DFT results

Sc-substituted wurtzite AlN (33.3% of all cation sites) with neighboring c-plane cation layers filled one by one, Al32Sc16N48 periodic cell, no epitaxial constraint, relaxed lattice, free of domain walls
functional: r2SCAN
C11: 312 GPa
C12: 124 GPa
C13: 123 GPa
C33: 271 GPa
C44: 72 GPa

Ca-Hf co-doped wurtzite AlN with 4.17% Ca and 4.17% Hf on the cation sites, cell and ions relaxed to zero stress, single Al44Ca2Hf2N48 SQS cell
functional: r2SCAN+rVV10
clamped static relative permittivity perpendicular to the c axis: 8.19
clamped static relative permittivity along the c axis: 10.11

P42/nmc tetragonal ZrO2, Ca on 3.12% of cation sites, compensating O vacancies on 1.56% of O sites, epitaxially strained to the (111) plane of the polar phase at +2% biaxial strain, in its own lowest-energy orientation, single Zr31CaO63 SQS
functional: r2SCAN+rVV10
remark: this method missed its lab check; the tetragonal cell is distorted, and is tetragonal only on average
relative energy (polar Pca2_1 film = 0): 9.8 meV per formula unit

H2PO4⁻-promoted Si–O bond hydrolysis of the SiO2 cluster model SiF3-OSiH3 in water, associative attack at 1 molar etchant, with 3 more water molecules included explicitly
functional: ωB97M-V/C-PCM//B3LYP-D4
remark: this method missed its lab check
ΔG‡(25 °C, largest rise from reactants or any earlier minimum, incl. off-path): 53.3 kJ/mol
log10 k (Eyring, per bond, k in s⁻¹, 25 °C, 1 M etchant): 3.5

Hf0.5Zr0.5O2 with the monoclinic P21/c structure and 6.25% cationic substitution by Ti, cell and ions relaxed to zero stress, single Hf15Zr15Ti2O64 SQS cell
functional: r2SCAN+rVV10
direction-averaged clamped-strain static permittivity: 19.7
smallest principal component of the clamped static dielectric tensor: 15.7
second-largest principal static permittivity at constant strain: 20.7
largest principal static dielectric constant at fixed strain: 22.7

exchange reaction HF + [TeOF3(OH)2]⁻ ⇌ H2O + [TeOF4(OH)]⁻ in aq. solution
functional: ωB97M-V/SMD//B3LYP-D4 with 12 explicit outer waters plus a DLPNO-CCSD(T) correction found without them
remark: not checked against measurements, and ωB97M-V/SMD's mean absolute error on binding constants is 1.8 log units
log10 equilibrium constant (25 °C): -1.4

sinoite (N2OSi2), Al incorporated on the Si sublattice paired with a N-site vacancy, charge +1, spin 1/2, about C1 symmetry, nucleus: Si with 1 O at 1.59 Å and 2 N at 1.69 Å, 3.12 Å from the atom with the most spin
functional: DD-PBE0 on HSE06 geometries
remark: this charge is never the stable one; not fully relaxed; the isotropic part lacks core polarization
isotropic part of the ²⁹Si hyperfine tensor: -138 MHz
²⁹Si anisotropic HFCC A_aniso (A∥ = A_iso + 2A_aniso): -19.7 MHz

W (Im-3m, cubic), H atoms dispersed at random in the lattice interstices, N_defects/N_sites = 3.0/100
functional: PBEsol
typical d_NN(H–H): 4.41 angstrom
typical shortest H–W distance for each H atom: 1.83 angstrom
typical d_NN(W–W): 2.71 angstrom

dimerized Si(100)-(2×1) surface saturated with one H atom per dimer atom, bis(cyclopentadienyl)ruthenium adsorbed, 1.18 nm² supercell
functional: r2SCAN+rVV10
remark: not checked against measurements
ΔE_ads for the molecularly adsorbed state (negative = stable): -0.56 eV

adsorbate-free Cu(111), C atom (in C6H15InN; bonded to 3 H and N; one of 2 alike) of reacted (3-dimethylaminopropyl)dimethylindium (split into C6H15InN (on Cu) and CH3 (on Cu)), coverage 1.14 × 10¹⁴ cm⁻²
functional: r2SCAN on r2SCAN+rVV10 geometries
remark: other products may be lower
ground-state q_Bader(C): 0.33 e
Bader charge on core-ionised C, counting the hole's positive charge: -0.80 e
Bader electron gain ΔN of the adsorbate in response to core ionization (overestimates the transferred charge): 0.52
CLS_max − CLS_min for C 1s over like atoms (initial state): 0.09 eV

Si-doped polar orthorhombic HfO2 (Pca2₁) with Si on 6.25% of cation sites, uniform switching through the tetragonal structure, (111) film, ε_biax = +2%, one quasirandom Hf30Si2O64 cell
functional: PBEsol
remark: not checked against measurements; the polar phase is strongly distorted; the tetragonal structure is distorted
ferroelectric switching barrier: 15.5 meV per formula unit
E_reversed − E_initial (dopants fixed in place): 5.6 meV per formula unit
spontaneous polarization P_s (half the switched charge along c): 34.5 μC cm⁻²

TiN(001)/a-ZrO2/TiN(001) sandwich structure with 5.2 additional oxygen atoms per square nanometre
functional: PBEsol
remark: one small model of the interface
ΔN_Bader/A of the electrode (positive for electrons gained): -5.18 per nm²

bare C54-TiSi2(001), surface Ti atom (bonded to 8 Si, and to Cl of the adsorbate; 0.1 Å above the adsorbate-free surface's top heavy atom) beside reacted Si2Cl6 (split into Cl2Si2 (on Si and Ti), 3 × Cl (on Ti) and Cl (on Si and Ti)), coverage 0.64 per nm²
functional: RPBE ΔSCF on r2SCAN+rVV10 geometries
remark: its lab check passed, but had no case like this; the thin slab distorts; the surface is metastable, as it has a lower form; its calibration, in a metal, may not carry over; other products may be lower
Fermi-referenced Ti 2p3/2 XPS binding energy calibrated to a single measured peak: 454.16 eV

fluorine-on-oxygen substitutional defect in amorphous indium-gallium-zinc oxide (In:Ga:Zn molar ratio of 1:3:2), nearest neighbors of the original O atom: Ga (1.79 Å), Zn (1.94 Å), Zn (2.10 Å), In (2.41 Å), E_F = E_C, vs. ½F2 and ½O2
functional: HSE06 (relaxed in HSE06)
remark: a learned potential made the glass; not checked against measurements; one site in one model
formation energy in charge state +1: -0.56 eV

aqueous oxidation of the Si-Si bond of SiH2-SiH2 in the ring SiH2(SiH2)5 (a cluster model of amorphous silicon) by HO2⁻, 3 extra explicit H2O, [etchant] = 1 M, multistep oxidation pathway
functional: ωB97M-V/SMD//B3LYP-D4
remark: this method missed its lab check
ΔE_el(separated reactants → reactant complex): -33.0 kJ/mol
electronic energy of the first transition state (Si-O bond formation) relative to the separated reactants: -23.3 kJ/mol
relative electronic energy of the adduct intermediate (separated reactants set to zero): -42.6 kJ/mol
electronic energy of the second transition state relative to the separated reactants (Si-O forms, Si-Si breaks, O-O breaks and H transfer): -8.9 kJ/mol
ΔE_elec of the product complex vs. separated reactants: -540.8 kJ/mol

amorphous In-Ga oxide (In:Ga = 2:1), In atom (bonded to 5 O; 2.80 Å from the defect) at interstitial H (charge -1; as a hydroxyl; nearest metals Ga at 2.4 Å, In at 2.7 Å, In at 2.8 Å, In at 2.8 Å and In at 3.2 Å)
functional: r2SCAN
remark: not checked against measurements; a learned potential made the glass; it may ionize in a larger cell; metals trap two of the electrons, and in HSE06 such forms are almost never as stable as charge +1; without the cell's charged background, about 0.2 eV higher per unit of positive charge; with the core hole its sign may differ
initial-state In 1s core-level shift (CLS) from the mean In binding energy in the defect-free film: -0.14 eV
initial-state indium 1s core-electron binding energy minus that of the same atom without the defect: -0.10 eV

m-HfO2, S incorporated on the O sublattice, 3-coordinate O site, mean O–Hf bond length 2.08 Å, spin-only moments 0 μB (charge +2) and 1 μB (charge +1)
functional: HISS
remark: it has rearranged away from the named sites; a lower electronic state was found; one charge is never the lowest (negative U); the carrier changes its orbital on the way; the host also self-traps holes; such barriers missed their lab check, and real ones can be far lower
classical activation energy for hole capture at charge +1, from the CC diagram: 0.03 eV
nonradiative hole capture barrier in the Marcus approximation, charge state +1 before capture: 0.03 eV

adsorbate-free Ir(111), Si atom (in Br2Si; bonded to 2 Br, and to 2 Ir of the surface) of reacted SiBr4 (split into Br2Si (on Ir) and 2 × Br (on Ir)), coverage 0.98 × 10¹⁴ cm⁻²
functional: RPBE ΔSCF on r2SCAN+rVV10 geometries
remark: its lab check passed, but had no case like this; other products may be lower
Fermi-referenced Si 2p3/2 XPS binding energy calibrated to a single measured peak: 100.25 eV

solid Al(C8H19N2)Cl2 (C8H19N2 has SMILES CN(C)CC[N-]C(C)(C)C), molecular crystal structure, sp. gr. P21, primitive cell containing 2 f.u.
functional: rev-vdW-DF2
Al-Cl bond length (avg.): 2.165 angstrom
Al-N bond length (avg.): 1.898 angstrom
min. intermol. Cl-H dist.: 2.73 angstrom
shortest nonbonded H...H distance between molecules: 2.22 angstrom
min. intermol. C-H dist.: 2.82 angstrom

monolayer MoS2, etch step ClF3(g) → ClF2 (near the surface, with no covalent bond to it) + F (on 1 S), where the ClF2 is held as an anion (ClF3 breaking its Cl-F bond), 1.40 nm² surface cell
functional: r2SCAN+rVV10
F-Cl separation at the saddle point (bond broken in the reaction): 2.02 angstrom
ω_imag at the TS, lower bound on its absolute value: 180 cm^-1

bare Mo(110) substrate, ordered monolayer of the carboxylic acid C9H18O2 (R-COOH → RCOO* + ½ H2, R = octyl)
functional: optB88-vdW on rev-vdW-DF2 geometries
remark: this kind of calculation missed its lab check; at one density or more, a carboxylate has bent over, and binds through its carbon too
surface coverage that minimizes the energy per molecule (out of 3.58, 4.09 and 4.77): 3.58 molecules/nm²

aqueous etch step in which H2O, aided by the F⁻ ion, breaks the Si-O bond of the SiO2 model cluster Si(OH)3-OSi(OH)3, associative attack at 1 molar etchant, with 3 more water molecules included explicitly
functional: ωB97M-V/C-PCM//B3LYP-D4
remark: this method missed its lab check; in ωB97M-V/SMD it lies below a neighboring minimum, so is no barrier from that side
activation free energy ΔG‡ from the isolated reactants to TS1 at 25 °C (H transfer with formation of the Si-O bond): 51.7 kJ/mol

the reaction SiH3CH3* → SiH2CH3* + H* on Co/Si-terminated CoSi(100)
functional: harmonic transition-state theory on optB88-vdW//rev-vdW-DF2
remark: the same calculation in rev-vdW-DF2 missed its lab check on barriers; it probably has a faster way to split
lg(k_fwd/s⁻¹) at 200 °C: 11.3
lg(k_fwd/s⁻¹) at 300 °C: 11.6
lg(k_fwd/s⁻¹) at 400 °C: 11.9
base-10 logarithm of the per-site reverse rate constant in s⁻¹ at 300 °C and unit coverages: 9.9
log10 of the reactive sticking coefficient at 300 °C: 0.0

clean Ge(001)-(2×1), reaction Si2H6(g) → Si2H5* + H* (dissociative adsorption; Si2H5 goes to the Ge atom and H to the Si atom) at the two atoms of one dimer (bare Ge and bare Si), 2.56 nm² surface cell
functional: rev-vdW-DF2//r2SCAN+rVV10
remark: r2SCAN+rVV10 missed its lab check on barriers
E_a from the adsorbed state: 0.40 eV
transition-state energy relative to the separated reactants: -0.10 eV
reverse barrier: 1.66 eV
overall reaction barrier, maximum energy rise from any state to a subsequent state: 0.40 eV

zinc-blende InP (F-43m), Sb on In's site, charge +2, no free-carrier scattering
functional: PBEsol (partly with r2SCAN force constants) + T-matrix and Boltzmann transport
remark: the same calculation in r2SCAN missed its lab check on dopants that give free carriers; the defect's scattering is probably a little low
phononic thermal conductivity at 300 K with 1 × 10¹⁷ defects per cubic centimeter: 51.1 W m-1 K-1
k_L (300 K, defect conc. 1e18 cm⁻³): 50.7 W m-1 K-1
k_L (300 K, defect conc. 1e19 cm⁻³): 47.3 W m-1 K-1
lattice thermal conductivity at 300 K for a defect concentration of 1 × 10²⁰ cm⁻³: 33.1 W m-1 K-1
lattice part of the thermal conductivity at 300 K with 1 × 10²¹ defects per cm³: 17.1 W m-1 K-1

third intermediate in the aqueous cleavage of the Si-N bond of Si(NH2)3-N(CH3)SiH3 (a cluster model of SiCN) by water (helped by H3PO4), 3 further explicit waters, etchant at 1 mol/L, associative path; at this point: adduct
functional: ωB97M-V/SMD//B3LYP-D4
Wiberg bond index of the Si–N bond to the leaving group: 0.79
IAO atomic charge at the Si centre: 1.76 e
IAO atomic charge on the departing N atom: -1.02 e
Wiberg index of the Si–O bond just formed: 0.76

Ca + Hg system (two neutral atoms in free space), lowest-energy electronic state found
functional: scalar-relativistic r2SCAN
HOMO level at 0.3 Å separation: -5.03 eV
HOMO level at 0.35 Å separation: -4.54 eV
HOMO level at 0.4 Å separation: -4.48 eV
HOMO level at 0.45 Å separation: -1.56 eV
HOMO level at 0.5 Å separation: -3.02 eV
HOMO level at 0.6 Å separation: -3.69 eV

aqueous cleavage of the Si-Si bond of Si(AsH2)(SiH3)(OH)-SiH3 (a cluster model of silicon with arsenic) by HF2⁻, associative attack at 1 molar etchant, with 3 more water molecules included explicitly
functional: ωB97M-V/SMD//B3LYP-D4
remark: this method missed its lab check
Gibbs free energy of activation ΔG‡ at 25 °C for the greatest climb from the reactants or any previously reached minimum: 71.6 kJ/mol
log10 k (Eyring, per bond, k in s⁻¹, 25 °C, 1 M etchant): 0.2
log10 of the bimolecular Eyring rate constant per bond (L mol⁻¹ s⁻¹, 25 °C, dilute limit): 0.2

β-Si3N4(0001) with 6.0 NH2 and 6.0 NH per nm², band of the N-H stretch of hydrogen-bonded NH bonded to Hf and Si (one mode per cell) at the reacting site after the step N-H* + Hf(MeCp)2Me(OMe) → N-Hf(MeCp)2(OMe)* + CH4, 1.5 nm² cell
functional: rev-vdW-DF2
remark: such values missed their lab check in r2SCAN+rVV10; the product may have lower forms
harmonic vibrational wavenumber ν̃: 3200 cm^-1

amorphous InGaZnO4 of low density (5.53 g/cm³), O atom (bonded to 2 In and 1 Ga; 3.82 Å from the defect) at an O vacancy holding two H (charge +2; as one H on metal and a hydroxyl; the missing O was bonded to 3 In and 1 Ga; nearest metals Ga at 1.9 Å, In at 2.3 Å, In at 2.4 Å, In at 2.6 Å and In at 3.5 Å)
functional: HSE06 on r2SCAN geometries
remark: such values missed their lab check; a learned potential made the glass; includes a lasting rearrangement of the glass
C_Q(¹⁷O): 6.32 MHz

La3Pd4Si4 (Immm, orthorhombic), r2SCAN-relaxed structure, a < b < c
functional: PBEsol + Boltzmann transport with a constant mean free path
remark: not checked against measurements
three-axis average of the transverse orbital MR at a field-mean free path product of 100 T nm: 2.6 %
three-axis average of the transverse orbital MR at a field-mean free path product of 1000 T nm: 62 %
ordinary (orbital) longitudinal magnetoresistance averaged over three axes at a field–mean-free-path product of 100 T nm: 0.98 %
ordinary (orbital) longitudinal magnetoresistance averaged over three axes at a field–mean-free-path product of 1000 T nm: 16 %

the gas-phase dissociative ionization e⁻ + RhCl2(OH) → RhCl2⁺ + OH + 2 e⁻
functional: ωB97M-V//ωB97X-D3(BJ)
remark: not checked against measurements; a ground state's spin is unsure
thermochemical threshold E_th(0 K): 12.43 eV